Simulation summary

PBEsol ΔSCF on r2SCAN+rVV10 geometries predicts that a surface Ta atom (bonded to 5 N, and to F of the adsorbate; 0.5 Å below the adsorbate-free surface's top heavy atom; one of 3 alike) beside reacted hexafluorobutadiene (split into C4F2 (on N and Ta) and 4 × F (on Ta)) on bare, distorted (100) surface of cubic TaN (0.65 nm⁻² coverage) (remark: its lab check passed, but had no case like this; the thin slab distorts; the surface is metastable, as it has a lower form; the slab is probably too thin, so it may be 0.4 eV off; its calibration, in a metal, may not carry over; other products may be lower) has a core-level Ta 4f7/2 binding energy (from the Fermi level, calibrated to one measured line) of 24.02 eV.